Simulation summary

Task: estimate the mTASK result for a film, in (100) orientation, of PtTe₅ (ca. 10 Å thick, outermost tellurium exchanged for selenium).
Answer: N(E) within ~0.2 eV of E_F 0.406 states/eV per atom

Task: estimate the r2SCAN+D3(BJ) result for Ca₂PtSrY (space group P4/mmm, #123).
Answer: N(E) within ~0.4 eV of E_F 0.749 states/eV per atom

Experiment gives undoped Cu2O (Pn-3m) a band gap of 2.17 eV (0 K, direct).
Q: What does HSE06 hybrid DFT give for a Ru dopant on a Cu site (Ru(Cu)) in cuprite Cu₂O (1 in every 16 substituted)?
A: The computed max. energy gap near E_F is 0.916 eV, the computed energy of the lowest unoccupied state relative to the highest occupied state is 0.916 eV, the M_tot per cell is 3 μB and the highest spin moment of any atom is 2.058 μB.

Q: What does HSEsol give for an Ir dopant on a Co site (Ir(Co)) (site 1 of 2) in Co₃O₆Y (space group C2/m, #12) (1 in every 9 substituted)?
A: The computed max. energy gap near E_F is 2.852 eV and the computed energy of the lowest unoccupied state relative to the highest occupied state is 2.852 eV.

Task: estimate the DFT (PBEsol) result for CaGe₂Pd₃ (space group P6₃/mmc, #194).
Answer: N(E) within ~0.4 eV of E_F 0.432 states/eV per atom

Task: estimate the HSE03 result for AlAu₃Pd (space group C2/m, #12).
Answer: N(E) within ~0.4 eV of E_F 0.263 states/eV per atom

Q: What does r2SCAN+D3(BJ)-ATM give for a neutral Sr vacancy defect (v(Sr)) in ordered SrCu₂Sn₀.₅Ge₁.₅ (space group P4̄m2, #115) (supercell size: 30 atoms)?
A: The N(E) within ~0.4 eV of E_F is 0.423 states/eV per atom.

Task: estimate the r2SCAN+D3(BJ)-ATM+SOC result for V2CSn MAX phase (space group P63/mmc).
Answer: computed energy band gap 0.00 eV